a (110)-oriented HgSSeZn surface [P2221] (4.1 Å thin film) was studied in r2SCAN, where its surface energy per unit area equals 0.23 J/m2.
Within vdW-DF-C09, a (001)-oriented HfO5Y2 surface [Cmcm] (10.8 Å thin film) (remark: doubtful: it includes the strain energy of another functional's geometry) is found to have a surface energy per unit area of 1.57 J/m2.
a (11-20)-oriented GeS surface [R3m] (7.5 Å thin film) was studied in PBEsol, where its surface energy per unit area equals 0.28 J/m2.
The (001) surface of RuN2 [Pnnm] (6.7 Å film) was studied in PET-OMAD-S (machine-learned potential), where its surface energy per unit area equals 1.76 J/m2.
a (110)-oriented FeW3 surface [Fm-3m] (6.5 Å thin film) was studied in PET-OMat-S (machine-learned potential), where its surface energy per unit area equals 2.75 J/m2.
a (110)-oriented Li2N5Ta3 surface [C2/m] (7.7 Å thin film) was studied in r2SCAN+D3(BJ), where its surface energy per unit area equals 1.86 J/m2.
a (010)-oriented MoV5 surface [C2/m] (8.5 Å thin film) was studied in PBEsol, where its surface energy per unit area equals 2.76 J/m2.
Within r2SCAN, a (001)-oriented InPoRb surface [Cmcm] (13.8 Å thin film) is found to have a surface energy per unit area of 0.31 J/m2.
Within PET-OMAD-S (machine-learned potential), the (11-20) surface of YInSnBr6 [P312] (3.7 Å film) is found to have a surface energy per unit area of 0.19 J/m2.
Within PBEsol, a (101)-oriented ScTeZr surface [P4/nmm] (10.9 Å thin film) is found to have a surface energy per unit area of 1.60 J/m2.
The (111) surface of IrRh3 [Pm-3m] (10.9 Å film) was studied in r2SCAN, where its surface energy per unit area equals 2.34 J/m2.
Within MACE-MPA-0 (machine-learned potential), a (001)-oriented CrNi4 surface [I4/m] (5.2 Å thin film) is found to have a surface energy per unit area of 2.49 J/m2.
Within HSE06, the (010) surface of Hg2Zn2STe3 [Cm] (10.8 Å film) is found to have a surface energy per unit area of 0.14 J/m2.
a (001)-oriented ScSnZn surface [Pnma] (12.3 Å thin film) was studied in HSEsol (remark: doubtful: it includes the strain energy of another functional's geometry), where its surface energy per unit area equals 1.11 J/m2.
a (10-10)-oriented Au4CuMg2Sn surface [R-3m] (6.6 Å thin film) was studied in PBEsol, where its surface energy per unit area equals 1.00 J/m2.
Within AM05, a (110)-oriented Ag3La4Pd surface [P4/mmm] (10.6 Å thin film) (remark: doubtful: it includes the strain energy of another functional's geometry) is found to have a surface energy per unit area of 0.90 J/m2.
Within PBEsol, a (10-10)-oriented GdPdTl surface [P-62m] (20.0 Å thin film) is found to have a surface energy per unit area of 1.25 J/m2.
Within LDA, a (100)-oriented PdTe5 surface [P2/m] (20.3 Å thin film) (remark: doubtful: it includes the strain energy of another functional's geometry) is found to have a surface energy per unit area of 0.42 J/m2.
a (100)-oriented Pd7Pt3 surface [C2/m] (13.7 Å thin film) was studied in HSE06 (remark: doubtful: it includes the strain energy of another functional's geometry), where its surface energy per unit area equals 1.78 J/m2.
a (101)-oriented Al3Fe2Mn surface [P4/mmm] (5.4 Å thin film) was studied in PBEsol+SOC, where its surface energy per unit area equals 2.46 J/m2.
Within SCAN+rVV10, a (11-20)-oriented GaLaPd2 surface [R-3m] (13.1 Å thin film) (remark: doubtful: it includes the strain energy of another functional's geometry) is found to have a surface energy per unit area of 1.36 J/m2.
a (100)-oriented MgRu2Sn2 surface [P4/mbm] (11.2 Å thin film) was studied in r2SCAN, where its surface energy per unit area equals 1.81 J/m2.
Within PBEsol, a (001)-oriented Fe3PdPt2 surface [P2/m] (19.6 Å thin film) is found to have a surface energy per unit area of 2.04 J/m2.
The (110) surface of Fe5Pt4Pd [P4/mmm] (3.8 Å film) was studied in PET-OMat-S (machine-learned potential), where its surface energy per unit area equals 2.06 J/m2.